Calculated properties

We ran r²SCAN on a substitutional Mo impurity at the Hf site in monoclinic HfO2 [P21/c, monoclinic] (spin-polarized, total moment 2 μB at charge state -2 and 1 μB at charge state -3) (remark: one charge is never the lowest (negative U); one charge would lose its carrier to a band) and found that its configuration-coordinate difference ΔQ between the q = -2 and q = -3 equilibrium geometries is 4.70 amu^½ Å and its max. atomic displacement, -2/-3 is 0.39 angstrom.
When the reaction Mo((CH3)3CN)2(N(CH3)2)2(g) + 4 N2H4(g) → Mo(s) + 12 HCN(g) + 17 H2(g) is calculated with rev-vdW-DF2 (remark: this method missed its lab check, putting depositions too far uphill), the electronic reaction energy ΔE_r is 20.42 eV, the reaction Gibbs energy at 200 °C with all gaseous species at partial pressures of 1 bar is 0.18 eV, the reaction Gibbs energy at 300 °C with all gaseous species at partial pressures of 1 bar is -3.11 eV and the reaction Gibbs energy at 400 °C with all gaseous species at partial pressures of 1 bar is -6.44 eV.
When the surface reaction CH3NH2(ads) → CH3NH(ads) + H(ads) on C49-TiSi2(021) with Si termination (lattice parameters a < c < b) is calculated with RPBE//rev-vdW-DF2 (remark: not checked against measurements), the energy of reaction with all species adsorbed separately is -0.59 eV.
We ran r2SCAN ΔSCF on r2SCAN+rVV10 geometries on a Hf atom (bonded to 4 Cl, and to 2 N of the surface) of intact adsorbed HfCl4 on β-Si3N4(10-10) surface with 4.5 NH2 and 4.5 NH groups per nm² (surface coverage 0.76 nm⁻²) (remark: not checked against measurements; less sure for a transition metal in a compound) and found that its ΔBE(Hf 4f7/2) vs. gas-phase HfCl4 (reference Hf bonded to 4 Cl) is -3.14 eV, its Hf 4f7/2 XPS shift due to initial-state effects, relative to Hf with 4 bonded Cl neighbors in HfCl4 vapor is -2.09 eV and its Hf 4f7/2 final-state shift (screening part only) vs. Hf bonded to 4 Cl in HfCl4(g) is -1.05 eV.
We ran r²SCAN on a Zn atom (bonded to 5 O at 1.93 to 2.25 Å) in amorphous InGaZnO4 quenched at 3 K/ps (defect-free quenched configuration #5) (remark: such values missed their lab check; a learned potential made the glass) and found that its ⁶⁷Zn quadrupole coupling constant (C_Q) is -6.1 MHz and its η (EFG) is 0.15.
When a Zn atom (bonded to 4 O; 3.39 Å from the defect) at an O vacancy (charge 0; the missing O was bonded to 1 Ga and 2 Zn; nearest metals Ga at 1.6 Å, Zn at 1.7 Å, Zn at 1.7 Å, Zn at 3.0 Å and Zn at 3.2 Å) in amorphous oxide with a metal composition of In:Ga:Zn = 5:1:3 is calculated with LAK on r2SCAN geometries (remark: such values missed their lab check; a learned potential made the glass), the ⁶⁷Zn quadrupole coupling constant (C_Q) is 13.9 MHz.
When Ru on Al's site in Al [Fm-3m] is calculated with RPBE (remark: the same calculation in PBEsol missed its lab check), the relaxation volume is -10.5 Å3, the slope of the defect formation energy versus biaxial strain in the (111) plane (tensile positive) is 53 meV/% and the formation energy change per unit tensile strain under [100] uniaxial stress is 15 meV/%.
We ran r²SCAN on layered hexagonal phase of AlN containing zinc at 25% and tantalum at 12.5% of the cation sites, constrained to stay flat (fully relaxed Al30Zn12Ta6N48 supercell, one special quasi-random structure) (remark: not checked against measurements) and found that its a-axis lattice constant is 3.360 angstrom and its cell length c is 4.355 angstrom.
When the cleavage of the Si–N bond by aqueous F⁻ in the Si(CH3)(OH)2-NHSiH3 cluster model of SiCN (3 additional explicit water molecules, 1 M etchant, associative mechanism) is calculated with PBE0-D3(BJ)/SMD//B3LYP-D4 (remark: this method missed its lab check; the change with temperature is unreliable; ωB97M-V's Si-N barriers are far below those from measured etch rates), the log10(k_Eyring/s⁻¹) per bond at 80 °C with 1 mol/L etchant is -0.1.
We ran r²SCAN on BN [F-43m] (in shear on (111) along [11-2], other stresses relaxed) and found that its length of the most stretched B–N bond at 32.4% shear strain is 1.736 angstrom.
When an In atom (bonded to 6 O; 2.57 Å from the defect) at interstitial H (charge +1; as a hydroxyl; nearest metals Ga at 2.4 Å, In at 2.6 Å, In at 2.6 Å, In at 2.9 Å and Ga at 3.2 Å) in amorphous In-Ga-Zn oxide (In:Ga:Zn = 4:1:1) is calculated with HSE06 on r2SCAN geometries (remark: such values missed their lab check, which had only other elements; a learned potential made the glass), the ¹¹⁵In quadrupolar coupling constant C_Q is 224 MHz.
We ran r2SCAN-D4//PBE0-D3(BJ) on the gas-phase reaction Ca(Me-amd)2 + H2O → Ca(OH)(Me-amd) + HMe-amd (Me-amd: N,N'-dimethylacetamidinato) (remark: not checked against measurements) and found that its reaction enthalpy at 298 K is 35.0 kJ mol⁻¹.
We ran HSE06 on r2SCAN geometries on an O atom (bonded to 2 In and 1 Zn; 1.83 Å from the defect) at an O vacancy holding two H (charge +2; as one H on metal and a hydroxyl; the missing O was bonded to 3 In; nearest metals In at 2.1 Å, In at 2.1 Å, In at 2.3 Å, In at 3.4 Å and In at 3.6 Å) in amorphous oxide of In and Zn in the atomic ratio 5:1 (remark: such values missed their lab check; a learned potential made the glass; includes a lasting rearrangement of the glass) and found that its ¹⁷O C_Q is -4.65 MHz.
We ran rev-vdW-DF2//r2SCAN+rVV10 on the etch step (*Si)2(*SiH)SiF + H2O2(g) → (*Si)2SiF(OH) + *SiH(OH) (H2O2 breaking the Si-Si dimer bond) on Si(100)-(2×1), with one H on each dimer atom (1.18 nm² cell) (remark: not checked against measurements; other bonds change too) and found that its reaction energy with the separated reactants as the zero of energy is -4.97 eV.
We ran PBE0-D3(BJ) on r2SCAN+rVV10 geometries on one triplet O2 molecule in low-density amorphous SiO2 network (at the limiting constriction of one model cell, a ring with 8 Si and 8 O, centered 2.37 Å from the closest atom of the gas-free glass, tightest contact O–O at 2.59 Å) (remark: not checked against measurements; the glass is a bond-switching model; the search can miss sites where the gas takes an electron or reacts) and found that its overall permeation barrier along the optimal minimum-energy path (MEP) through the glass, referenced to the isolated gas species is 0.43 eV and its activation energy for diffusion, from the most stable site to the top of the easiest path through the glass is 0.63 eV.
We ran PBE0-D3(BJ) on r2SCAN+rVV10 geometries on the reaction Si-O + H2 → Si-H + H-O of one molecule with one Si-O bond in OSG network (SiCOH) of composition Si32C16O48H32 whose bridging units are 25% CH2 (bond with the minimum transition-state energy among those sampled) (remark: barely checked against measurements; the glass is a bond-switching model; probably about 0.2 eV too low, to judge by coupled cluster on molecules) and found that its E_TS − E(lowest state of the molecule beside the bond) is 2.27 eV.
When CaRu2Ge2 [I4/mmm] (r2SCAN structure) is calculated with r²SCAN, the ballistic-limit conductance per cross-sectional area, current crossing the (001) plane is 0.189 ×10¹⁵ S/m², the ballistic-limit conductance per cross-sectional area, current crossing the (100) plane is 0.351 ×10¹⁵ S/m², the ballistic-limit conductance per cross-sectional area, current crossing the (110) plane is 0.343 ×10¹⁵ S/m², the ballistic-limit conductance per cross-sectional area, current crossing the (101) plane is 0.343 ×10¹⁵ S/m² and the ballistic-limit conductance per cross-sectional area, current crossing the (111) plane is 0.340 ×10¹⁵ S/m².
When a substitutional Re impurity at the Zr site in m-ZrO2 (spin-polarized, total moment 0 μB at charge state +3 and 1 μB at charge state +2) is calculated with r²SCAN (remark: this method missed its lab check), the (+2/+3) triple donor level above the valence band is 0.94 eV and the (+2/+3) triple donor level below the conduction band is 3.22 eV.
When the ligand transfer F* + CCl4 → Cl* + CFCl3, which hands Cl to a top Al atom (originally bonded to 6 F) on α-AlF3(01-12) at its sixfold site (1.92 nm² cell) is calculated with HSE06-D3(BJ)//r2SCAN+rVV10 (remark: r2SCAN+rVV10 missed its lab check on barriers; a higher saddle may lie on the way; the barrier may be largely the molecule's release from another site; the saddle may be that of another motion), the forward activation barrier starting from the adsorbed reactant is 0.86 eV, the energy of the transition state relative to the isolated reactants is 0.30 eV, the activation energy of the reverse reaction, measured from an intermediate is 0.75 eV and the overall energy barrier, desorption included (largest energy rise from any state to any later state) is 0.86 eV.
We ran ωB97M-V without VV10//ωB97X-D3(BJ) on gaseous GaBr2 (name: gallium dibromide) and found that its magnitude of the dipole moment is 1.62 D.
When the reaction Hf(CH3)2* + F* + CH4(g) → Hf(CH3)3* + HF(g) at a top Hf atom (originally bonded to 6 F) on amorphous-phase HfOF2 (1.39 nm² surface cell) is calculated with HSE06-D3(BJ)//r2SCAN+rVV10 (remark: not checked against measurements; one site of one small amorphous model), the ΔE_rxn for the ligand-uptake step is 2.38 eV.
We ran GGA-PBEsol on monoclinic HfO2 (P21/c) missing 1.56% of its O atoms, with the resulting vacancies uncompensated (lattice-matched to the (001) plane of the polar phase at -2% biaxial strain, in its own lowest-energy orientation, Hf32O63 supercell) (remark: not checked against measurements) and found that its pseudocubic lattice parameter, shortest axis is 4.916 angstrom, its intermediate edge length of the pseudocubic cell is 5.122 angstrom and its longest edge of the pseudocubic cell is 5.335 angstrom.
When the product complex of the gas-phase ligand exchange Ir(acac)(CO)2 + SiH2Cl2 → IrCl(CO)2 + SiH2ClOC(CH3)(CHC(CH3)(O)) (singlet; acac: acetylacetonate) is calculated with PW6B95-D3(BJ)//ωB97X-D3(BJ) (remark: not checked against measurements), the enthalpy at 298 K with respect to the infinitely separated reactants is -35.7 kJ mol⁻¹.
When the reaction Ir(CH2CHCHCH2)(Cp)* → Ir(CH2CHCCH2)(Cp)* + H* on Ir(111) is calculated with harmonic transition-state theory on rev-vdW-DF2 (remark: this method missed its lab check on barriers), the log10 of the forward rate coefficient in s⁻¹ at 200 °C is 12.0, the log10 of the forward rate coefficient in s⁻¹ at 300 °C is 12.3, the log10 of the forward rate coefficient in s⁻¹ at 400 °C is 12.5, the log10(k_rev/s⁻¹) at 300 °C, per site at unit coverages is -16.4 and the log10 of the reactive sticking probability at 300 °C is 0.0.
When a substitutional Na impurity at the In site in In3AlAs4 [P-43m, cubic] (ordered alloy) is calculated with r2SCAN+rVV10 with HSE06 band edges (remark: a further charge may be stable), the highest stable charge q is 0.00 e and the lowest stable charge state q is -2 e.
When an In atom (bonded to 6 O; 3.34 Å from the defect) at interstitial H (charge -1; as a hydroxyl; nearest metals Zn at 2.5 Å, In at 2.7 Å, In at 2.8 Å, Ga at 2.9 Å and Zn at 2.9 Å) in amorphous oxide with a metal composition of In:Ga:Zn = 2:2:1 is calculated with r²SCAN (remark: not checked against measurements; a learned potential made the glass; it may ionize in a larger cell; metals trap two of the electrons, and in HSE06 such forms are almost never as stable as charge +1; includes a lasting rearrangement of the glass; without the cell's charged background, about 0.2 eV higher per unit of positive charge; with the core hole its sign may differ), the ΔE_B(In 1s, initial state) with respect to the pristine-film In average is -0.22 eV and the initial-state In 1s core-level shift (CLS) from the same atom's binding energy in the pristine structure is 0.33 eV.
When interstitial oxygen in amorphous indium gallium zinc oxide (In:Ga:Zn = 3:1:1) (at a site where it rests at charge 0 as a peroxide ion, with O bonded to In at 2.16 Å, In at 2.19 Å, and O bonded to In at 2.16 Å, In at 2.19 Å, Zn at 2.48 Å) is calculated with HISS (remark: a learned potential made the glass; not checked against measurements, and a related check on crystals missed; one site in one model), the (-2/0) transition level below the conduction band is 0.95 eV and the (-2/0) transition level above the valence band is 2.05 eV.
We ran optB88-vdW//rev-vdW-DF2 on Ni(CO)3 adsorbed on the Ni/Si termination of NiSi(111) (remark: the same calculation in rev-vdW-DF2 missed its lab check; some starts fell apart, so it may be short-lived) and found that its formation energy taking Ni(s), CH4(g), H2O(g) and H2(g) as the reference states is 4.38 eV.
When Sc on C's site in C [Fd-3m] (in its lowest form at each charge) is calculated with r²SCAN, the P_min (q = 0), lowest principal value of the elastic dipole tensor P_ij (P > 0 for expansion) is 23.5 eV, the middle principal value of the elastic dipole tensor P_ij at q = 0 (positive = expands the crystal) is 35.7 eV and the largest eigenvalue of the defect force-dipole tensor at charge 0 (positive when the defect expands the lattice) is 51.9 eV.
We ran r2SCAN+rVV10 on (0001)-oriented wurtzite Al0.67Sc0.33N between short-circuited titanium-terminated TiN(111) electrodes (8 cation planes thick, ordered alloy with zigzag chains of the rarer cation, rock-salt TiN strained to fit the film, abrupt single-domain model, with 1 N added for each outermost cation at its top interface, at the top electrode) (remark: this method missed its lab check; the electrode is strained by up to 5.6%; an electrode reconstructed; includes any change in the interface's bonding) and found that its change in electron barrier height on polarisation reversal (pointing away from the electrode minus towards it) is 0.04 eV, its n-type SBH difference between polarization states (away from minus toward the electrode, scaled to large film thickness) is 0.04 eV and its eff. screening length is 0.002 angstrom.
When CH3O(ads) → CH3(ads) + O(ads) on IrAl(110) with mixed Al/Ir termination is calculated with RPBE//rev-vdW-DF2 (remark: not checked against measurements), the energy of reaction with all species adsorbed separately is -0.27 eV.
We ran harmonic transition-state theory on optB88-vdW//rev-vdW-DF2 on the reaction H2* + F* → HF* + H* on Al-terminated γ-TiAl(110) (remark: the same calculation in rev-vdW-DF2 missed its lab check on barriers; only an estimate, as no saddle converged) and found that its log10 of the forward rate constant in s⁻¹ at 200 °C, per site at unit coverages is -3.1, its log10 of the forward rate constant in s⁻¹ at 300 °C, per site at unit coverages is -0.6, its log10 of the forward rate constant in s⁻¹ at 400 °C, per site at unit coverages is 1.2 and its log10(k_rev/s⁻¹) at 300 °C, per site at unit coverages is 8.5.